Calculated properties

Q: What does RPBE//rev-vdW-DF2 give for an adlayer of Me-amd on Si-terminated CoSi2(111) (1.12 nm² cell, Me-amd: N,N'-dimethylacetamidinate) (remark: not checked against measurements)?
A: The mean formation energy per adsorbate (0.9 per nm², against CH4(g), NH3(g) and H2(g)) is 5.01 eV, the mean formation energy per adsorbate (1.8 per nm², against CH4(g), NH3(g) and H2(g)) is 5.24 eV, the mean formation energy per adsorbate (2.7 per nm², against CH4(g), NH3(g) and H2(g)) is 5.54 eV and the mean formation energy per adsorbate (3.6 per nm², against CH4(g), NH3(g) and H2(g)) is 6.08 eV.

Task: estimate the RPBE//rev-vdW-DF2 result for the dissociation of adsorbed NH3 into adsorbed NH2 and H on Ir(211) (remark: not checked against measurements).
Answer: reaction energy (each species adsorbed separately) -0.53 eV

Task: estimate the HSE06-D3(BJ)//r2SCAN+rVV10 result for the etch step (*O)3SiH + H2O(g) → (*O)3Si(OH) + H2(g) (H2O replacing H) on (101) surface of α-cristobalite SiO2 with a single-silanol density of 4.9 nm⁻² (lateral cell size: 1.63 nm²) (remark: not checked against measurements).
Answer: adsorption energy before reaction (negative if bound) -0.72 eV, reaction energy (from the separated reactants to the separated products) -1.01 eV, reaction energy (from the separated reactants to the adsorbed products, before desorption) -1.10 eV and desorption energy of the gaseous product 0.08 eV

Task: estimate the r2SCAN+rVV10 result for the reaction Si-OH + H2O → Si-OH + H2O of one molecule with one Si-OH bond in amorphous SiO2 containing one OH for every six silicon atoms (simulated as Si36O75H6) (at one 1.62 Å bond picked for a low product, with the attacked Si bonded to 4 O, and the leaving O to 1 H and 1 Si at an angle of 116° to the bond, with the molecule beside it, before it reacts) (remark: the glass is a bond-switching model).
Answer: Bader charge of the attacked Si 3.27 e, Bader charge of the leaving O -1.42 e, Bader charge of the molecule's O -1.35 e and Bader charge of the transferred H 0.67 e

Q: What does HSE give for an O vacancy with 2 N in place of 2 O beside it near the interface of amorphous SiO2 on amorphous InGaZnO4 (model 2) (6.6 Å into the amorphous InGaZnO4 from interface 1) (remark: one site in one model; this method missed its lab check)?
A: The isotropic N-14 hyperfine coupling of the atom with the most spin (charge state +1) is 29.8 MHz.

Task: estimate the ωB97M-V//PBE0-D3(BJ) result for the gas-phase reaction Ta(NtBu)(NMe2)3 → Ta(NtBu)(NMe2)2 + NMe2 (remark: not checked against measurements).
Answer: bond dissociation enthalpy at 298 K 381.2 kJ/mol, Gibbs energy of reaction at 298 K and 1 bar 317 kJ/mol, Gibbs energy of reaction at 500 K and 1 bar 274 kJ/mol and Gibbs energy of reaction at 700 K and 1 bar 231 kJ/mol

Q: What does HSE06 on r2SCAN geometries give for an O atom (bonded to 3 In; 2.85 Å from the defect) at an O vacancy holding two H (charge 0; as two H on metals; the missing O was bonded to 1 In, 1 Ga and 1 Zn; nearest metals Ga at 1.9 Å, Zn at 2.3 Å, In at 2.5 Å, Ga at 2.8 Å and Ga at 3.1 Å) in amorphous-phase InGaZnO4 (remark: such values missed their lab check; a learned potential made the glass; includes a lasting rearrangement of the glass)?
A: The quadrupole coupling C_Q of ¹⁷O is 4.20 MHz.

Q: What does BEEF-vdW on rev-vdW-DF2 geometries give for an ordered monolayer of the alcohol C12H26O (R-OH → RO* + H*, R = dodecyl, H* on a surface anion) on bare m-WO3(001) surface (surface density 1.84 molecules per nm², 1 in each cell) (remark: this kind of calculation missed its lab check; such changes were mostly too negative; protons moved, so the layer isn't quite the equation's product)?
A: The change in work function on coating (the step in the vacuum level, with no band bending) is -1.08 eV.

Q: What does r²SCAN give for an O atom (bonded to 3 In and 1 Ga; 3.90 Å from the defect) at interstitial H (charge -1; as a hydroxyl; nearest metals In at 2.5 Å, In at 2.6 Å, In at 2.6 Å, Ga at 2.9 Å and In at 3.0 Å) in a-In–Ga–Zn–O with cation ratio In:Ga:Zn = 1:2:1 (remark: not checked against measurements; a learned potential made the glass; it may ionize in a larger cell; metals trap two of the electrons, and in HSE06 such forms are almost never as stable as charge +1; includes a lasting rearrangement of the glass; without the cell's charged background, about 0.2 eV higher per unit of positive charge; with the core hole its sign may differ)?
A: The initial-state O 1s binding-energy shift (relative to its element's mean in the defect-free film) is 0.75 eV and the initial-state O 1s binding-energy shift (relative to the same atom without the defect) is -0.01 eV.

Task: estimate the PBE0-D3(BJ)/SMD//B3LYP-D4 with 12 explicit outer waters result for H⁺ release from aqueous [Fe(C2O4)(H2O)4]⁺ to form dissolved [Fe(C2O4)(OH)(H2O)3] (ligand, in any protonation state: oxalate) (remark: the same calculation in ωB97M-V/SMD missed its lab check; the method's mean absolute error on like measurements is 2.2 log units).
Answer: pKa at 25 °C -0.2

Q: What does rev-vdW-DF2 give for MoOCl(ads) on Mo3Si(110) with Si termination (remark: this method missed its lab check)?
A: The adsorption energy (negative if bound) is -5.20 eV and the formation energy (against Mo(s), HCl(g), H2O(g) and H2(g)) is -1.75 eV.

Task: estimate the DFT-LDA result for wz-GaN:Ca,Ge with 8.33% Ca and 8.33% Ge as percentages of all cation sites (fully relaxed, single Ga40Ca4Ge4N48 SQS, single domain) (remark: not checked against measurements).
Answer: piezoelectric constant e33 0.85 C/m², piezoelectric constant e31 -0.43 C/m², piezoelectric constant e15 -0.36 C/m² and piezoelectric constant e31,f of a clamped film -0.70 C/m²

Q: What does GGA-PBEsol give for O-deficient, Ca-doped monoclinic ZrO2 (P21/c), 3.12% of cation sites holding Ca and 1.56% of O sites empty for charge neutrality (+2% biaxial strain relative to the polar phase's (001) plane, lowest-energy orientation for this phase, one Zr31CaO63 SQS cell) (remark: not checked against measurements)?
A: The mean static permittivity (at fixed strain) is 20.2, the static permittivity normal to the film (at fixed strain, with its long axis in the film's plane and its twofold axis in the film's plane) is 22.8, the mean optical permittivity is 5.20, the lowest principal static permittivity (at fixed strain) is 17.2, the middle principal static permittivity (at fixed strain) is 20.8 and the highest principal static permittivity (at fixed strain) is 22.8.

Q: What does r2SCAN-D4/SMD//B3LYP-D4 give for the aqueous cleavage of the Si-H bond of Si(OSiH3)(SiH3)2-H (a cluster model of silicon's native oxide) by water (3 further explicit waters, in pure water, associative path) (remark: this method missed its lab check; the change with temperature is unreliable)?
A: The log10 of the Eyring rate per bond in s⁻¹ (80 °C, in pure water) is -0.8 and the log10 of the Eyring rate per bond in s⁻¹ (160 °C, in pure water) is 0.1.

Task: estimate the r²SCAN result for an O vacancy holding one H in amorphous In-Ga oxide (In:Ga = 2:1) (charge +1, with H bonded to In at 1.90 Å, In at 2.29 Å, In at 2.33 Å, and 2.61 Å from the nearest O) (remark: a learned potential made the glass; this method's wavenumbers just missed their lab check).
Answer: highest harmonic wavenumber of H 1156 cm-1 and Bader charge of H -0.48 e

Task: estimate the r²SCAN result for the polar Pca2₁ phase of ZrO2 with 6.25 cat.% Y and compensating vacancies on 1.56% of O sites (Zr30Y2O63 SQS (one configuration), (111) film strained biaxially by -3%, collective polarization reversal with role reversal of polar and spacer layers) (remark: the same calculation in r2SCAN+rVV10 missed its lab check; real films switch at far lower fields).
Answer: intrinsic coercive field from the path's steepest slope (forward) 9.6 MV/cm and intrinsic coercive field from the path's steepest slope (backward) 6.2 MV/cm

Task: estimate the r2SCAN+rVV10 result for a single Bi adatom on suspended graphene with a six-atom vacancy formed by removing one hexagonal ring (remark: this method missed its lab check; the top is a crossing of two electronic states).
Answer: energy relative to the free atom (at the transition state for passing through) -5.17 eV, energy relative to bulk Bi (at the transition state for passing through) -2.62 eV and energy relative to an adatom on the pristine sheet (at the transition state for passing through) -4.99 eV

Task: estimate the ωB97M(2) with measured sublimation enthalpies result for the reaction MoHCp(CO)3(g) + 5 H2O(g) → Mo(s) + 8 CO(g) + 8 H2(g) (remark: the same calculation in ωB97M-V missed its lab check).
Answer: reaction enthalpy at 298 K 7.16 eV

Task: estimate the PBE0-D3(BJ)//ωB97X-D3(BJ) result for electron-impact ion-pair formation from gas-phase GeHI3 giving GeHI2⁺ and I⁻ (remark: not checked against measurements).
Answer: thermochemical threshold energy at 0 K 7.18 eV

Task: estimate the r2SCAN ΔSCF on r2SCAN+rVV10 geometries result for a surface Ti atom (bonded to 7 Si, and to F of the adsorbate; level with the adsorbate-free surface's top heavy atom; one of 2 alike) beside reacted octafluorocyclobutane (split into F (on Ti), C4F5 (on Ti) and 2 × F (on Si and Ti)) on clean (001)-oriented C54 TiSi2 surface (coverage 0.64 × 10¹⁴ cm⁻²) (remark: its lab check passed, but had no case like this; the thin slab distorts; the surface is metastable, as it has a lower form; other products may be lower).
Answer: core-level Ti 2p3/2 binding-energy shift (relative to the substrate's own line) 0.71 eV, initial-state part of the Ti 2p3/2 shift (relative to the substrate's own line) 1.05 eV and final-state (screening) part of the Ti 2p3/2 shift (relative to the substrate's own line) -0.34 eV

Task: estimate the r²SCAN result for polar orthorhombic (Pca21) HfO2 with Sr on 3.12% of the cation sites and compensating vacancies on 1.56% of the O sites ((111) film at +2% biaxial strain, one quasi-random Hf31SrO63 cell, uniform polarization reversal with oxygen crossing the cation planes, through Pbcm) (remark: the same calculation in r2SCAN+rVV10 missed its lab check; real films switch at far lower fields).
Answer: intrinsic coercive field from the path's steepest slope (forward) 19.9 MV/cm and intrinsic coercive field from the path's steepest slope (backward) 18.3 MV/cm

Task: estimate the GGA-PBEsol result for Ca2Pd2Ag (Immm) (r2SCAN structure, axes a < b < c).
Answer: ballistic conductance per area (across the (001) plane) 0.356 ×10¹⁵ S/m², ballistic conductance per area (across the (100) plane) 0.454 ×10¹⁵ S/m², ballistic conductance per area (across the (010) plane) 0.475 ×10¹⁵ S/m², ballistic conductance per area (across the (110) plane) 0.468 ×10¹⁵ S/m², ballistic conductance per area (across the (101) plane) 0.463 ×10¹⁵ S/m² and ballistic conductance per area (across the (011) plane) 0.450 ×10¹⁵ S/m²

Task: estimate the r²SCAN result for the (111) coherent twin boundary in TiAl (P4/mmm) (remark: not checked against measurements; a lower, probably false magnetic state was set aside).
Answer: fault energy 89.4 mJ/m²

Q: What does r2SCAN with HSE06 band edges + a polaron self-interaction correction give for Ta on Si's site in 4H-SiC (P63mc) (on the 2a site with 4 C neighbours at a mean 1.88 Å) (remark: spin-orbit coupling matters here, and is left out; less sure for a partly filled d or f shell; the host's gap may be too narrow)?
A: The transition level above valence band (+1/0) is 2.34 eV and the transition level below conduction band (+1/0) is 0.80 eV.

Task: estimate the PBE0-D3(BJ)/SMD//B3LYP-D4 result for nucleophilic cleavage of the Si–Cl bond in Si(SiH3)3–Cl (a cluster model for Si following a halogen etch) by the F⁻ anion in aqueous media (3 additional explicit water molecules, 1 M etchant, associative mechanism) (remark: this method missed its lab check; no saddle was found, so a constrained structure stands in for it; in ωB97M-V/SMD it lies below a neighboring minimum, so is no barrier from that side).
Answer: Gibbs energy of the first transition state relative to the separated reactants (Si-F forms, 25 °C) 34.9 kJ/mol

Task: estimate the binary-encounter-Bethe (BEB) theory on Hartree-Fock orbitals with an ωB97M-V threshold result for gaseous Rh(NH2)2 (name: diamidorhodium) (remark: not checked against measurements; its ionization threshold is unsure; Hartree-Fock's electronic state may differ from DFT's).
Answer: peak total electron-impact ionization cross section 10.7 Å² and electron energy at the peak of the ionization cross section 80 eV

Q: What does PBE0-D3(BJ)//ωB97X-D3(BJ) give for the gas-phase ion-pair formation e⁻ + MoMeF2 → MoF2⁻ + CH3⁺ + e⁻ (remark: not checked against measurements; a ground state's spin is unsure)?
A: The thermochemical threshold energy at 0 K is 11.22 eV.

Q: What does binary-encounter-Bethe (BEB) theory on Hartree-Fock orbitals with an ωB97M-V threshold give for gaseous AsFBr (name: bromofluoroarsenic) (remark: not checked against measurements)?
A: The peak total electron-impact ionization cross section is 8.08 Å² and the electron energy at the peak of the ionization cross section is 70 eV.

Q: What does HSE give for YIrSi3 (I4mm) (r²SCAN geometry)?
A: The product ρλ of resistivity and mean free path (constant mean free path, along a) is 22.5 ×10⁻¹⁶ Ω m², the product ρλ of resistivity and mean free path (constant mean free path, along c) is 18.7 ×10⁻¹⁶ Ω m² and the product ρλ of resistivity and mean free path (constant mean free path, from the conductivity's mean over directions) is 21.1 ×10⁻¹⁶ Ω m².

Q: What does r2SCAN+rVV10//rev-vdW-DF2 give for the reaction AlH3* → AlH2* + H* on Al/Co-terminated CoAl(110) (remark: this method puts whole depositions too far uphill; the slab's lower magnetic state isn't used)?
A: The reaction energy (each species adsorbed separately) is -0.15 eV.

Q: What does RPBE on rescaled rev-vdW-DF2 geometries give for a single O dopant replacing a host atom 1.2 Å under the Rh(110) surface (O moves off-site on relaxation) (remark: the same calculation in rev-vdW-DF2 missed its lab check on pure metals; metastable, as the impurity lies lower away from the site)?
A: The substitution energy (O taken from gaseous H2O minus H2, Rh returned to solid Rh) is 1.95 eV and the segregation energy (from the like site 5.2 Å deep, negative if this site is favored) is -1.79 eV.

Q: What does r2SCAN+rVV10 give for the reaction Ru(EtCp)2 → C14H17Ru* + H* (by C-H scission, on the surface's metal atoms; Ru(EtCp)2 = bis(ethylcyclopentadienyl)ruthenium) at a full inhibitor layer of 1,3-dimethylimidazol-2-ylidene (bound by IMe → C5H7N2* + ½ H2; 3.4 per nm²) on bare TiN(100) (1.78 nm² cell) (remark: not checked against measurements)?
A: The transition-state energy (relative to the separated reactants) is 1.26 eV and the shift of the transition-state energy by the inhibitor (inhibited less uninhibited surface, each at its best site) is 0.94 eV.